compound	system	functional	remark	energy of the heaped or upright form less the flat-lying form [eV]
Nb6 cluster adsorbed on monolayer WSe$_2$	unreacted with the surface	rev-vdW-DF2	the same calculation in r2SCAN+rVV10 missed its lab check	-2.07
a 6-atom Al cluster on bare TiN(100)	unreacted with the surface	PBEsol	the same calculation in r2SCAN+rVV10 missed its lab check	0.71
Sn_4 cluster on α-cristobalite SiO$_2$(101) with 4.9 single silanols per nm²	unreacted with the surface	rev-vdW-DF2	the same calculation in r2SCAN+rVV10 missed its lab check	0.03
a 4-atom Ag cluster on bare TaC(100)	unreacted with the surface	RPBE	the same calculation in r2SCAN+rVV10 missed its lab check	0.37
Ru_5 cluster on the clean wurtzite ZnO(10$\bar{1}$0) surface	unreacted with the surface	rev-vdW-DF2	the same calculation in r2SCAN+rVV10 missed its lab check; the flat form isn't level	-0.15
Ir6 cluster adsorbed on monolayer MoS$_2$	unreacted with the surface	rev-vdW-DF2	the same calculation in r2SCAN+rVV10 missed its lab check	-0.60
a 6-atom Al cluster on bare ZrN(100)	unreacted with the surface	r²SCAN+rVV10	this method missed its lab check	0.67
a 5-atom Fe cluster on Ru(0001)	unreacted with the surface	r²SCAN+rVV10	this method missed its lab check; the program warned about an electronic state; its magnetic state differs between methods	1.21
a 5-atom Au cluster on Ir(111)	unreacted with the surface	PBEsol	the same calculation in r2SCAN+rVV10 missed its lab check	0.32
6-atom Pt nucleus on a Cu(111) substrate	unreacted with the surface	RPBE	the same calculation in r2SCAN+rVV10 missed its lab check; a larger cell may hold a lower, longer shape	1.25
3-atom Cu cluster on the bare α-Al$_2$O$_3$(0001) surface	unreacted with the surface	r²SCAN+rVV10	this method missed its lab check; the flat form isn't level	0.29
2-atom Rh cluster on θ-TaN(0001) with a full layer of NH in the sites of the next N	unreacted with the surface	PBEsol	the same calculation in r2SCAN+rVV10 missed its lab check; rests on an intact structure that is metastable against reacting with the surface; an idealized termination	0.25
cluster of 4 Cu atoms on Si(100)-(2×1) whose dimers each bear one OH group and one H atom, with the OH groups confined to one side of the row	unreacted with the surface	rev-vdW-DF2	the same calculation in r2SCAN+rVV10 missed its lab check; an atom lies within the surface; may include a change of the surface itself; rests on an intact structure that is metastable against reacting with the surface; the flat form isn't level	0.09
Ni_5 on one layer of hexagonal BN (h-BN)	unreacted with the surface	rev-vdW-DF2	the same calculation in r2SCAN+rVV10 missed its lab check	-1.64
Ag_4/Ge(100)-p(2×2), clean, asymmetric dimers	unreacted with the surface	r²SCAN+rVV10	this method missed its lab check; may include a change of the surface itself; an atom lies within the surface	0.77
graphene-supported Ru_6 cluster	unreacted with the surface	r²SCAN+rVV10	this method missed its lab check	-2.89
a 6-atom Ru cluster on monolayer 1T-PtSe2	unreacted with the surface	HSE06+D3(BJ)//r²SCAN+rVV10	the same calculation in r2SCAN+rVV10 missed its lab check; rests on an intact structure that is metastable against reacting with the surface; the program warned about an electronic state; the flat form isn't level	-1.27
Pt_2/WC(0001)-W (clean surface, W-terminated)	unreacted with the surface	RPBE	the same calculation in r2SCAN+rVV10 missed its lab check	3.37